Computed values

amorphous gallium-zinc oxide (1:2 Ga:Zn), Zn atom (bonded to 4 O; 3.45 Å from the defect) at an O vacancy holding one H (charge +1; as H on metal; the missing O was bonded to 1 Ga and 3 Zn; nearest metals Ga at 1.8 Å, Zn at 2.3 Å, Zn at 2.4 Å, Zn at 2.5 Å and Zn at 3.6 Å) by LAK on r2SCAN geometries (remark: such values missed their lab check; a learned potential made the glass) => quadrupole coupling C_Q of ⁶⁷Zn 3.7 MHz
amorphous indium-zinc oxide (1:3 In:Zn), Zn atom (bonded to 4 O; 2.70 Å from the defect) at interstitial H (charge -1; as a hydroxyl; nearest metals Zn at 2.3 Å, Zn at 2.5 Å, Zn at 2.7 Å, In at 2.7 Å and In at 2.7 Å) by LAK on r2SCAN geometries (remark: such values missed their lab check; a learned potential made the glass; it may ionize in a larger cell; metals trap two of the electrons, and in HSE06 such forms are almost never as stable as charge +1) => quadrupole coupling C_Q of ⁶⁷Zn 24.1 MHz
amorphous gallium-zinc oxide (1:5 Ga:Zn), Zn atom (bonded to 3 O; 3.54 Å from the defect) at interstitial H (charge -1; as a hydroxyl; nearest metals Zn at 2.5 Å, Zn at 2.5 Å, Zn at 2.6 Å, Zn at 2.6 Å and Zn at 2.9 Å) by LAK on r2SCAN geometries (remark: such values missed their lab check; a learned potential made the glass; it may ionize in a larger cell; metals trap two of the electrons, and in HSE06 such forms are almost never as stable as charge +1; includes a lasting rearrangement of the glass) => quadrupole coupling C_Q of ⁶⁷Zn 13.9 MHz
amorphous indium-zinc oxide (1:2 In:Zn), Zn atom (bonded to 5 O; 3.49 Å from the defect) at interstitial H (charge -1; as H on metal; nearest metals Zn at 1.9 Å, In at 1.9 Å, Zn at 1.9 Å, Zn at 3.2 Å and Zn at 3.2 Å) by r2SCAN meta-GGA (remark: such values missed their lab check; a learned potential made the glass; usually not the lowest form at this charge; includes a lasting rearrangement of the glass) => quadrupole coupling C_Q of ⁶⁷Zn 24.2 MHz, field-gradient asymmetry η 0.20
amorphous gallium-zinc oxide (1:1 Ga:Zn), Zn atom (bonded to 4 O; 2.49 Å from the defect) (the higher in coupling of 2 such) at interstitial H (charge +1; as a hydroxyl; nearest metals Zn at 2.4 Å, Zn at 2.5 Å, Zn at 2.5 Å, Ga at 3.0 Å and Zn at 3.0 Å) by HSE06 on r2SCAN geometries (remark: such values missed their lab check; a learned potential made the glass) => quadrupole coupling C_Q of ⁶⁷Zn 11.5 MHz
amorphous indium-zinc oxide (1:5 In:Zn), Zn atom (bonded to 4 O; 2.62 Å from the defect) at interstitial H (charge +1; as a hydroxyl; nearest metals Zn at 2.4 Å, Zn at 2.5 Å, Zn at 2.5 Å, Zn at 2.6 Å and In at 2.7 Å) by r2SCAN meta-GGA (remark: such values missed their lab check; a learned potential made the glass) => quadrupole coupling C_Q of ⁶⁷Zn 30.3 MHz, field-gradient asymmetry η 0.69
a-InGaZnO (In:Ga:Zn = 5:1:6), Zn atom (bonded to 4 O; to 5 O without the defect; 3.58 Å from the defect) at interstitial H (charge -1; as a hydroxyl; nearest metals Zn at 2.3 Å, In at 2.5 Å, Ga at 2.8 Å, In at 3.0 Å and Zn at 3.2 Å) by LAK on r2SCAN geometries (remark: such values missed their lab check; a learned potential made the glass; it may ionize in a larger cell; metals trap two of the electrons, and in HSE06 such forms are almost never as stable as charge +1; includes a lasting rearrangement of the glass; the sign means little, as η is near 1) => quadrupole coupling C_Q of ⁶⁷Zn 20.4 MHz
amorphous gallium-zinc oxide (2:1 Ga:Zn), Zn atom (bonded to 4 O; 3.67 Å from the defect) at an O vacancy holding one H (charge -1; as H on metal; the missing O was bonded to 3 Ga; nearest metals Ga at 1.2 Å, Ga at 1.8 Å, Ga at 2.8 Å, Ga at 2.9 Å and Zn at 3.5 Å) by r2SCAN meta-GGA (remark: such values missed their lab check; a learned potential made the glass; metals trap two of the electrons) => quadrupole coupling C_Q of ⁶⁷Zn 32.0 MHz, field-gradient asymmetry η 0.82